First-principles data

## orthorhombic BeCdSe2 (Pmn2_1), Mg incorporated on the Be sublattice, 1 of 8 replaced
r2SCAN+D3(BJ)-ATM results
substitution energy: -1.08 eV

## rocksalt yttrium monoantimonide (001) (Fm-3m), 18.4 Å thick layer
HSE06 results
remark: doubtful: it includes the strain energy of another functional's geometry
surface energy: 0.58 J m-2

## tetragonal FeNiPt2 (P4/mmm), Ir incorporated on the Ni sublattice, 1 of 8 replaced
r2SCAN results
DOS near EF (about ±0.4 eV): 0.652 states/eV per atom
degree of spin polarisation around EF: -47.09 %
net spin magnetisation per cell: 40.92 μ_B
max. atomic spin moment ms: 3.498 μ_B

## monoclinic Ni5Ta (100) (C2/m), 7.6 Å thick layer
HSE12s results
remark: doubtful: it includes the strain energy of another functional's geometry
surface energy: 2.29 J m-2

## Cl4MoOTl, two-dimensional crystal
LDA results
max. atomic spin moment ms: 0.860 μ_B

## Y3Cu8Ga (Cm), Ag substituting for Cu (site 2 of 4), 1 in 24
PBEsol results
DOS near EF (about ±0.4 eV): 0.547 states/eV per atom

## delafossite LaCuO2 (R-3m), Cr substituting for Cu, 1 in 8
PBEsol results
remark: doubtful: differences from other cells or methods may come from unequal k-meshes, smearings or other settings
max. atomic spin moment ms: 3.239 μ_B

## Al8Mo2Nb, (100) slab, approximately 14 Å thick, indexed in the ordered unit cell, with Co on the outermost Al sites
r2SCAN results
remark: doubtful: the cell isn't fully relaxed
vacuum work function: 4.38 eV

## CrPd2Au6 (C2/m), (010) surface, 6.0 Å film
PET-OMat-S (machine-learned potential) results
remark: not the ground state
surface energy: 1.14 J m-2

## tetragonal PdSrTe (I4_1md)
PET-OMAD-S (machine-learned potential) results
formation energy: -1.12 eV/atom

## BaSrTe2 (P4/mmm)
r2SCAN results
formation energy: -2.06 eV/atom

## orthorhombic CuIrMg3 (100) (Cmcm), 6.7 Å thick layer
r2SCAN results
remark: doubtful: the cell's symmetry or starting geometry may have kept it from a lower structure
surface energy: 1.24 J m-2

## tetragonal ordered Si0.5Ge0.5C (P-4m2)
GFN1-xTB (tight binding) results
cell volume per atom: 11.8 Å^3/atom

## 9R-barium ruthenium trioxide (R-3m), Sn incorporated on the Ru sublattice (site 2 of 2), 1 of 6 replaced
PBEsol results
remark: doubtful: the average over energy may be far from the value at the Fermi level itself, and can even change the other way
DOS near EF (about ±0.4 eV): 0.573 states/eV per atom

## orthorhombic F4KSm (Pnma)
PBEsol results
magnetic moment: 0.83 Bohr magnetons per atom

## hexagonal AuC2Nb4Si (P-6m2)
MACE-MPA-0 (machine-learned potential) results
cell volume per atom: 14.6 Å^3/atom

## AuBa2P, (110) slab, approximately 8 Å thick, indexed in the ordered unit cell, with Sb on the outermost P sites
r2SCAN results
E_vac − E_VBM: 3.08 eV

## Ni17Si (Amm2), close pair
PBEsol results
d_min(Si–Si): 2.679 Å

## monoclinic C5Hf6O (010) (C2/m), 4.9 Å thick layer
HSE06 results
calculated energy band gap: 0.00 eV

## Ta2WGe3Si3 (C2), (001) surface, 13.2 Å film
HSE06 results
remark: doubtful: it includes the strain energy of another functional's geometry
surface energy: 2.08 J m-2

## tetragonal Ag7Al (100) (I4/mmm), 10.1 Å thick layer
PBEsol results
surface energy: 1.19 J m-2

## orthorhombic Au2HfPd (001) (Pmmn), 20.0 Å thick layer
HISS results
remark: doubtful: it includes the strain energy of another functional's geometry
surface energy: 1.51 J m-2

## In4N2PAs (P3m1), Si substituting for P, 1 in 4
r2SCAN+SOC results
remark: doubtful: it includes the strain energy of another functional's geometry
substitution energy: 1.71 eV

## orthorhombic Ca2Ga2O5 (Ima2)
N12 results
remark: doubtful: it includes the strain energy of another functional's geometry
formation energy: -2.40 eV/atom